Simulation summary

One impact of a neutral 25 eV Ne atom on monolayer hexagonal BN (h-BN), freestanding (incident along the normal, aimed at a point 0.1 Å from the highest B atom, on a line that passes 0.10 Å from B at the top and 1.38 Å from N at the top, slab at 0 K) was studied in r2SCAN molecular dynamics (remark: one trajectory, not a mean), where its Ne projectile depth at deepest penetration (from the topmost host atom, positive downward) equals -0.73 Å, its nearest approach of the impinging particle to any boron atom equals 1.05 Å, its nearest approach of the impinging particle to any nitrogen atom equals 1.71 Å, its highest recoil energy among the slab's boron atoms equals 8.71 eV and its highest recoil energy among the slab's nitrogen atoms equals 3.18 eV.